First-principles data

Task: estimate the r²SCAN result for Co2RuPd (P21/m) (remark: doubtful).
Answer: formation energy from the elements 0.16 eV atom⁻¹

Q: What does GGA-PBEsol give for Co$_{2}$PtNiSi$_{4}$ (Amm2, #38)?
A: The formation energy from the elements is -0.56 eV atom⁻¹.

Q: What does HSE give for Rh2NiAg3 (C2/m)?
A: The formation energy from the elements is 0.15 eV atom⁻¹.

Task: estimate the r²SCAN result for Ti7As (I4/mmm).
Answer: formation energy from the elements -0.23 eV atom⁻¹

Task: estimate the r²SCAN result for TaIr$_{3}$ (Pmmn, #59).
Answer: formation energy from the elements -0.63 eV atom⁻¹

Q: What does GGA-PBEsol give for Mn5B2 (C2/c)?
A: The formation energy from the elements is -0.33 eV atom⁻¹.

Q: What does GGA-PBEsol give for ZrCo$_{3}$Ge$_{2}$Si$_{2}$ (Pm, #6)?
A: The formation energy from the elements is -0.39 eV atom⁻¹.

Q: What does HSE give for MgCu2SnTe4 (I-42m)?
A: The formation energy from the elements is -0.45 eV atom⁻¹.

Task: estimate the vdW-DF-cx result for Ag4Mg5Al (P4/mmm) (remark: doubtful: it includes the strain energy of another functional's geometry).
Answer: formation energy from the elements -0.18 eV atom⁻¹

Q: What does GGA-PBEsol give for TiTa$_{2}$Mo (Pm$\bar{3}$m, #221)?
A: The formation energy from the elements is -0.05 eV atom⁻¹.

Q: What does PET-OMat-S (machine-learned potential) give for RuCu$_{3}$Ga$_{5}$ (I$\bar{4}$m2, #119)?
A: The formation energy from the elements is 0.04 eV atom⁻¹.

Experiment gives VS (B8, P63/mmc) a formation enthalpy of -0.974 eV/atom (298 K).
Task: estimate the r²SCAN result for VS (P6$_{3}$mc, #186).
Answer: formation energy from the elements -0.89 eV atom⁻¹

Measurements on CrS (monoclinic, C2/c) find a formation enthalpy of -0.8063 eV/atom (298 K).
Q: What does RPA@PBEsol give for CrS (P6$_{3}$/mmc, #194) (remark: not the ground state; doubtful: it includes the strain energy of another functional's geometry)?
A: The formation energy from the elements is -0.60 eV atom⁻¹.

Q: What does r²SCAN give for La$_{2}$Ag$_{3}$Au (Pmm2, #25)?
A: The formation energy from the elements is -0.46 eV atom⁻¹.

Q: What does LDA give for Cs$_{2}$PbCrCl$_{6}$ (Fm$\bar{3}$m, #225) (spins ferromagnetic) (remark: doubtful: it includes the strain energy of another functional's geometry)?
A: The formation energy from the elements is -1.84 eV atom⁻¹.

Q: What does TM give for Co4STe3 (P4mm) (remark: doubtful: it includes the strain energy of another functional's geometry)?
A: The formation energy from the elements is -0.17 eV atom⁻¹.